First-principles data

At the DFT (r2SCAN) level, InB4PSbAs3 (space group #1) shows a volume of 16.4 Å³/atom. According to r2SCAN+rVV10, Zn2Ni2NbTi (space group #164) has a volume of 13.2 Å³/atom.